Simulation summary

formula	case	lab value	functional	theoretical bandgap [eV]
NaCl	under 2 GPa pressure	NaCl (Fm-3m) at ambient pressure: band gap = 8.97 eV	PBEsol	5.28